1. YAgCu in I4mm, (110) surface, 12.5 Å film: HSE06 hybrid DFT electronic density of states near the Fermi level (within about 0.2 eV) 0.385 states/eV per atom